We ran ωB97M-V//r2SCAN+rVV10 on the reaction HfH* + F* + SiH4(g) → HfH2* + SiH3F(g) at a top Hf atom (originally bonded to already come out onto the surface, 6.3 Å from its site, and has 6 F) on F-terminated m-HfO$_2$($\bar{1}$11) (18.3 F nm⁻²) (in a rebuilt form of the surface, 1.31 nm² cell) (remark: not checked against measurements; the surface has many rebuilt forms, and lower ones may exist; the surface is metastable, as it has a lower form) and found that its energy change on ligand uptake is 0.96 eV.

When Ti(CH$_3$)Cl$_3$ + Si$_2$H$_6$ → TiHCl$_3$ + CH$_3$SiH$_2$SiH$_3$ (gas-phase ligand exchange) is calculated with PBE0-D3(BJ)//ωB97X-D3(BJ) (remark: not checked against measurements), the enthalpy of the singlet transition state relative to the separated reactants at 298 K is 98.4 kJ mol⁻¹.

When a C atom (bonded to 2 O and C, and to Ru of the surface) of intact adsorbed EtCOOH on pristine RuAl(110) (coverage 1.00 per nm²) is calculated with r2SCAN ΔSCF on r2SCAN+rVV10 geometries (remark: not checked against measurements), the C 1s CLS (reference: C bonded to 2 O and C in gas-phase C2H5CO2H, work function φ of the adsorbate-free surface added) is -3.58 eV, the initial-state part of the C 1s shift (relative to C bonded to 2 O and C in gaseous EtCOOH, after adding the adsorbate-free surface's work function) is 0.51 eV and the final-state (screening) part of the C 1s shift (relative to C bonded to 2 O and C in gaseous EtCOOH, after adding the adsorbate-free surface's work function) is -4.09 eV.

When the polar Pca2₁ phase of Hf$_{0.5}$Zr$_{0.5}$O$_2$ with 12.5 cat.% Ce ((001) film at +2% biaxial strain, one quasi-random Hf14Zr14Ce4O64 cell, single domain, axis 1 the long one and 3 along the polarization as counted from fluorite) is calculated with LDA (remark: not checked against measurements), the piezoelectric modulus d$_{33}$,f of a laterally clamped film along the surface normal is -6.92 pm/V.